r2SCAN+rVV10 run on Mg2GaPN4 (space group Pmn21, No. 31) finished: volumetric mass density = 3.90 g/cm^3, energy relative to competing phases = 35 meV per atom, cohesive energy per atom = 4.70 eV atom⁻¹
r2SCAN+rVV10 run on As5Se8 (space group F-43m) finished: volumetric mass density = 4.99 g/cm^3, energy relative to competing phases = 92 meV per atom, cohesive energy per atom = 2.88 eV atom⁻¹, DOS(EF) = 0.28 per eV per atom